Simulation summary

pristine (0001) facet of Co, ordered monolayer of the carboxylic acid C7HF5O2 (R-COOH → RCOO* + ½ H2, R = pentafluorophenyl), 3.17 molecules per nm², 2 per cell / r2SCAN+rVV10 on rev-vdW-DF2 geometries (remark: not checked against measurements; uncertain by about 0.2 μB) / coating-induced spin moment change of the ferromagnetic slab 0.2 μB per molecule
pristine (111) facet of Ni, ordered monolayer of the alkyne C12H5F17 (R-C≡CH → RCC* + ½ H2, R = 1H,1H,2H,2H-perfluorodecyl), 2.4 molecules per nm², 1 per cell / BEEF-vdW on rev-vdW-DF2 geometries (remark: not checked against measurements; uncertain by about 0.2 μB) / coating-induced spin moment change of the ferromagnetic slab -1.2 μB per molecule